Simulation summary

amorphous phase of In-Ga-Zn-O with 1:3:2 cation stoichiometry, metal with a share of the trapped electrons at interstitial H (charge -1; with two electrons trapped on metals) | r2SCAN meta-GGA (remark: such values missed their lab check, which had only other elements; a learned potential made the glass; some sites may ionize in a larger cell; some sites include a lasting rearrangement of the glass; most sites are probably less stable than at charge +1) | absolute value of C_Q(¹¹⁵In), averaged over the 6 sites with 5-fold oxygen coordination 320 MHz
amorphous ternary oxide containing indium and gallium in a mole ratio of 2 to 1, nearest metal to an H on metal at interstitial H (charge -1) | LAK on r2SCAN geometries (remark: such values missed their lab check, which had only other elements; a learned potential made the glass; some sites include a lasting rearrangement of the glass; most sites probably have a lower form) | mean magnitude of the nuclear quadrupole coupling constant C_Q of ¹¹⁵In over the 3 sites bonded to 6 O and 1 H 275 MHz